DFT results

| Formula | Symmetry | Theory | Result |
|---|---|---|---|
| AcBa₂NaSe₄ | #10 | r²SCAN+rVV10 | electron DOS mass mde 0.64 mₑ; CB effective density of states at 300 K 1.3e+19 per cm³; energy offset of the second conduction band from the first 1.52 eV; effective mass of a hole (m*h) 1.4 mₑ; hole density-of-states effective mass 3.0 mₑ; valence-band effective DOS at 300 K 1.3e+20 per cm³ |
| Ra2BrCl3 | P-4m2 | r²SCAN+rVV10 | electron DOS mass mde 0.36 mₑ; CB effective density of states at 300 K 5.5e+18 per cm³; energy offset of the second conduction band from the first 0.49 eV; effective mass of a hole (m*h) 2.0 mₑ; hole density-of-states effective mass 13 mₑ; valence-band effective DOS at 300 K 1.2e+21 per cm³ |
| Ag2Ga2GeO6 | C2/m | r2SCAN | electron DOS mass mde 0.41 mₑ; CB effective density of states at 300 K 6.7e+18 per cm³; energy offset of the second conduction band from the first 4.05 eV; effective mass of a hole (m*h) 2.0 mₑ; hole density-of-states effective mass 3.5 mₑ; valence-band effective DOS at 300 K 1.6e+20 per cm³ |
| NpSe₄Tl₂Tm | #10 | r²SCAN+rVV10 | electron DOS mass mde 1.5 mₑ; CB effective density of states at 300 K 4.5e+19 per cm³; gap to the next-higher conduction band in the same spin channel 0.00 eV; effective mass of a hole (m*h) 0.74 mₑ; hole density-of-states effective mass 3.5 mₑ; valence-band effective DOS at 300 K 1.7e+20 per cm³ |